First-principles data

According to r²SCAN, an In atom (bonded to 5 O; 3.64 Å from the defect) at interstitial H (charge +1; as a hydroxyl; nearest metals Ga at 2.2 Å, In at 2.6 Å, In at 2.6 Å, In at 2.7 Å and In at 2.7 Å) in a-In-Ga-O (cation ratio In:Ga = 3:1) (remark: such values missed their lab check, which had only other elements; a learned potential made the glass) has a quadrupole coupling C_Q of ¹¹⁵In of 137 MHz and a field-gradient asymmetry η of 0.81.

At the LAK on r2SCAN geometries level, an In atom (neighbours O at 2.13, 2.20, 2.23, 2.23, 2.28 and 2.39 Å; nearest metal Zn at 2.87 Å; 2.4 Å from the defect) at an O vacancy (charge +2; the missing O was bonded to 4 In; nearest metals In at 1.8 Å, In at 2.4 Å, In at 2.9 Å, In at 3.0 Å and Zn at 3.2 Å) in a-In-Zn-O (cation ratio In:Zn = 5:1) (remark: such values missed their lab check, which had only other elements; a learned potential made the glass) shows a quadrupole coupling C_Q of ¹¹⁵In of -221 MHz and a field-gradient asymmetry η of 0.44.

According to LAK on r2SCAN geometries, an In atom (bonded to 5 O and 1 H; to 6 O without the defect; 2.24 Å from the defect) at an O vacancy holding one H (charge +1; as H on metal; the missing O was bonded to 4 In; nearest metals In at 2.0 Å, In at 2.2 Å, In at 2.2 Å, In at 2.3 Å and Ga at 3.3 Å) in amorphous mixed oxide of indium, gallium and zinc in the atomic proportions 3:2:1 (remark: such values missed their lab check, which had only other elements; a learned potential made the glass) has a quadrupole coupling C_Q of ¹¹⁵In of 331 MHz.

According to LAK on r2SCAN geometries, an In atom (bonded to 6 O; to 5 O without the defect; 3.64 Å from the defect) at an O vacancy with one H 2.6 Å away (charge -1; as H on metal; the missing O was bonded to 1 In, 1 Ga and 2 Zn; the metals nearest to the vacant site are Ga at 1.6 Å, In at 1.7 Å, Zn at 2.2 Å, Zn at 2.3 Å and Zn at 3.6 Å) in amorphous mixed oxide of indium, gallium and zinc in the atomic proportions 2:1:1 (remark: such values missed their lab check, which had only other elements; a learned potential made the glass; metals trap two of the electrons, and in HSE06 such forms are almost never as stable as charge +1) has a quadrupole coupling C_Q of ¹¹⁵In of 288 MHz.

According to r²SCAN, an In atom (bonded to 5 O and 1 H; to 5 O without the defect; 1.87 Å from the defect) at interstitial H (charge -1; as H on metal; nearest metals Zn at 1.7 Å, In at 1.9 Å, Zn at 2.2 Å, Zn at 3.3 Å and Zn at 3.3 Å) in amorphous In-Ga-Zn oxide (In:Ga:Zn = 5:1:6) (remark: such values missed their lab check, which had only other elements; a learned potential made the glass; usually not the lowest form at this charge) has a quadrupole coupling C_Q of ¹¹⁵In of 265 MHz and a field-gradient asymmetry η of 0.58.

According to LAK on r2SCAN geometries, an In atom (bonded to 6 O at 2.10 to 2.47 Å) in amorphous mixed oxide of indium, gallium and zinc in the atomic proportions 1:1:2 (defect-free, quenched sample 7) (remark: such values missed their lab check, which had only other elements; a learned potential made the glass) has a quadrupole coupling C_Q of ¹¹⁵In of 243 MHz.

According to r2SCAN with semicore states, an In atom (bonded to 5 O at 2.07 to 2.56 Å) in amorphous mixed oxide of indium, gallium and zinc in the atomic proportions 10:1:1 (defect-free, quenched sample 5) (remark: such values missed their lab check, which had only other elements; a learned potential made the glass) has a quadrupole coupling C_Q of ¹¹⁵In of 263 MHz.

At the r²SCAN level, an In atom (bonded to 6 O; 3.69 Å from the defect) at an O vacancy with one H 3.1 Å away (charge -1; as H on metal; the missing O was bonded to 3 In; the metals nearest to the vacant site are In at 1.5 Å, In at 2.1 Å, In at 2.4 Å, Zn at 2.4 Å and In at 3.6 Å) in amorphous In-Zn oxide (In:Zn = 2:1) (remark: such values missed their lab check, which had only other elements; a learned potential made the glass; it may ionize in a larger cell; metals trap two of the electrons, and in HSE06 such forms are almost never as stable as charge +1; includes a lasting rearrangement of the glass) shows a quadrupole coupling C_Q of ¹¹⁵In of 198 MHz and a field-gradient asymmetry η of 0.60.

According to LAK on r2SCAN geometries, an In atom (neighbours O at 2.13, 2.14, 2.14, 2.21 and 2.21 Å; H at 1.92 Å; nearest metal Ga at 3.17 Å; 1.92 Å from the defect) at interstitial H (charge -1; as H on metal; nearest metals In at 1.9 Å, In at 1.9 Å, In at 2.8 Å, Ga at 3.0 Å and Ga at 3.1 Å) in amorphous mixed oxide of indium, gallium and zinc in the atomic proportions 2:3:1 (remark: such values missed their lab check, which had only other elements; a learned potential made the glass; usually not the lowest form at this charge; includes a lasting rearrangement of the glass) has a quadrupole coupling C_Q of ¹¹⁵In of 127 MHz and a field-gradient asymmetry η of 0.44.

According to r2SCAN with semicore states, an In atom (bonded to 5 O at 2.00 to 2.26 Å) in amorphous In2O3 (a-In2O3) (defect-free, quenched sample 6) (remark: such values missed their lab check, which had only other elements; a learned potential made the glass) has a quadrupole coupling C_Q of ¹¹⁵In of 234 MHz.

At the LAK on r2SCAN geometries level, an In atom (bonded to 6 O at 2.07 to 2.54 Å) in a-In-Ga-O (cation ratio In:Ga = 1:2) (defect-free, quenched sample 6) (remark: such values missed their lab check, which had only other elements; a learned potential made the glass) shows a quadrupole coupling C_Q of ¹¹⁵In of 286 MHz.

At the HSE06 on r2SCAN geometries level, an In atom (bonded to 4 O; to 5 O without the defect; 2.47 Å from the defect) at an O vacancy (charge +2; the missing O was bonded to 1 In and 2 Ga; nearest metals Ga at 2.2 Å, Ga at 2.3 Å, In at 2.5 Å, Ga at 2.8 Å and Ga at 3.6 Å) in a-In-Ga-O (cation ratio In:Ga = 1:1) (remark: such values missed their lab check, which had only other elements; a learned potential made the glass) shows a quadrupole coupling C_Q of ¹¹⁵In of -153 MHz.

At the LAK on r2SCAN geometries level, an In atom (bonded to 4 O at 2.01 to 2.14 Å) in a-In-Ga-O (cation ratio In:Ga = 1:5) (defect-free, quenched sample 7) (remark: such values missed their lab check, which had only other elements; a learned potential made the glass) shows a quadrupole coupling C_Q of ¹¹⁵In of -326 MHz.

At the HSE06 on r2SCAN geometries level, an In atom (with a share of the trapped electrons; neighbours O at 2.24, 2.24, 2.27, 2.35 and 2.36 Å; nearest metal In at 2.97 Å; 2.15 Å from the defect) at an O vacancy (charge 0; the missing O was bonded to 4 In; nearest metals In at 1.6 Å, In at 2.2 Å, In at 2.2 Å, In at 2.6 Å and In at 3.6 Å) in a-In-Ga-O (cation ratio In:Ga = 2:1) (remark: such values missed their lab check, which had only other elements; a learned potential made the glass; the sign means little, as η is near 1) shows a quadrupole coupling C_Q of ¹¹⁵In of -28 MHz and a field-gradient asymmetry η of 0.83.

According to HSE06 on r2SCAN geometries, an In atom (bonded to 6 O; 3.41 Å from the defect) at an O vacancy with one H 2.7 Å away (charge -1; as H on metal; the missing O was bonded to 1 Ga and 2 Zn; the metals nearest to the vacant site are Ga at 1.4 Å, Zn at 1.8 Å, Ga at 2.9 Å, Zn at 3.4 Å and Ga at 3.7 Å) in low-density amorphous structure of InGaZnO4 at 5.53 grams per cubic centimetre (remark: such values missed their lab check, which had only other elements; a learned potential made the glass; metals trap two of the electrons, and in HSE06 such forms are almost never as stable as charge +1) has a quadrupole coupling C_Q of ¹¹⁵In of 146 MHz.

At the r2SCAN with semicore states level, an In atom (bonded to 5 O at 2.10 to 2.27 Å) in amorphous In-Zn oxide (In:Zn = 1:1) (defect-free, quenched sample 7) (remark: such values missed their lab check, which had only other elements; a learned potential made the glass) shows a quadrupole coupling C_Q of ¹¹⁵In of -222 MHz.

At the LAK on r2SCAN geometries level, an In atom (bonded to 5 O; 3.48 Å from the defect) at an O vacancy holding one H (charge -1; as H on metal; the missing O was bonded to 1 In and 3 Zn; nearest metals Zn at 1.5 Å, Zn at 1.9 Å, In at 2.2 Å, Zn at 2.7 Å and Zn at 2.9 Å) in a-In-Zn-O (cation ratio In:Zn = 1:3) (remark: such values missed their lab check, which had only other elements; a learned potential made the glass; it may ionize in a larger cell; metals trap two of the electrons, and in HSE06 such forms are almost never as stable as charge +1) shows a quadrupole coupling C_Q of ¹¹⁵In of 150 MHz.

According to r²SCAN, an In atom (with a share of the trapped electrons; neighbours O at 2.19, 2.22, 2.23, 2.37 and 2.49 Å; nearest metal Zn at 2.61 Å; 3.01 Å from the defect) at interstitial H (charge -1; as a hydroxyl; nearest metals Ga at 2.2 Å, Ga at 2.7 Å, Ga at 2.7 Å, Ga at 2.8 Å and In at 3.0 Å) in amorphous mixed oxide of indium, gallium and zinc in the atomic proportions 1:4:1 (remark: such values missed their lab check, which had only other elements; a learned potential made the glass; metals trap two of the electrons, and in HSE06 such forms are almost never as stable as charge +1; includes a lasting rearrangement of the glass) has a quadrupole coupling C_Q of ¹¹⁵In of -325 MHz and a field-gradient asymmetry η of 0.47.

At the r²SCAN level, an In atom (bonded to 5 O; 3.20 Å from the defect) at an O vacancy with one H 3.7 Å away (charge -1; as H on metal; the missing O was bonded to 1 In, 1 Ga and 2 Zn; the metals nearest to the vacant site are Zn at 1.6 Å, In at 2.0 Å, In at 2.2 Å, Zn at 2.3 Å and Ga at 3.0 Å) in amorphous mixed oxide of indium, gallium and zinc in the atomic proportions 4:2:3 (remark: such values missed their lab check, which had only other elements; a learned potential made the glass; it may ionize in a larger cell; metals trap two of the electrons, and in HSE06 such forms are almost never as stable as charge +1) shows a quadrupole coupling C_Q of ¹¹⁵In of 155 MHz and a field-gradient asymmetry η of 0.57.

At the r²SCAN level, an In atom (bonded to 6 O; 3.91 Å from the defect) at an O vacancy holding one H (charge +1; as H on metal; the missing O was bonded to 2 In, 1 Ga and 1 Zn; nearest metals Ga at 1.7 Å, In at 2.2 Å, In at 2.5 Å, Zn at 2.5 Å and Ga at 3.2 Å) in amorphous mixed oxide of indium, gallium and zinc in the atomic proportions 2:1:3 (remark: such values missed their lab check, which had only other elements; a learned potential made the glass; the sign means little, as η is near 1) shows a quadrupole coupling C_Q of ¹¹⁵In of -155 MHz and a field-gradient asymmetry η of 0.93.

At the LAK on r2SCAN geometries level, an In atom (bonded to 5 O; 2.00 Å from the defect) at an O vacancy (charge +2; the missing O was bonded to 1 In and 2 Zn; nearest metals Zn at 2.0 Å, In at 2.0 Å, Zn at 2.1 Å, Ga at 3.5 Å and In at 3.7 Å) in amorphous mixed oxide of indium, gallium and zinc in the atomic proportions 1:2:1 (remark: such values missed their lab check, which had only other elements; a learned potential made the glass; includes a lasting rearrangement of the glass; the sign means little, as η is near 1) shows a quadrupole coupling C_Q of ¹¹⁵In of -306 MHz.

According to r²SCAN, an In atom (bonded to 6 O; 3.32 Å from the defect) at interstitial H (charge -1; as H on metal; nearest metals In at 1.8 Å, Zn at 2.0 Å, In at 2.6 Å, Ga at 3.0 Å and Ga at 3.2 Å) in amorphous mixed oxide of indium, gallium and zinc in the atomic proportions 4:1:1 (remark: such values missed their lab check, which had only other elements; a learned potential made the glass; usually not the lowest form at this charge) has a quadrupole coupling C_Q of ¹¹⁵In of -105 MHz and a field-gradient asymmetry η of 0.47.

At the r²SCAN level, an In atom (bonded to 5 O and 1 H; to 6 O without the defect; 1.93 Å from the defect) at interstitial H (charge -1; as H on metal; nearest metals In at 1.8 Å, In at 1.9 Å, Zn at 2.8 Å, Ga at 2.9 Å and Zn at 3.2 Å) in amorphous mixed oxide of indium, gallium and zinc in the atomic proportions 5:1:3 (remark: such values missed their lab check, which had only other elements; a learned potential made the glass; usually not the lowest form at this charge) shows a quadrupole coupling C_Q of ¹¹⁵In of 171 MHz and a field-gradient asymmetry η of 0.43.

At the r²SCAN level, an In atom (bonded to 6 O; 3.57 Å from the defect) at an O vacancy (charge +2; the missing O was bonded to 2 In and 1 Ga; nearest metals Ga at 1.7 Å, In at 2.1 Å, In at 2.3 Å, In at 3.2 Å and Ga at 3.3 Å) in amorphous mixed oxide of indium, gallium and zinc in the atomic proportions 3:1:1 (remark: such values missed their lab check, which had only other elements; a learned potential made the glass; the sign means little, as η is near 1) shows a quadrupole coupling C_Q of ¹¹⁵In of 213 MHz and a field-gradient asymmetry η of 0.91.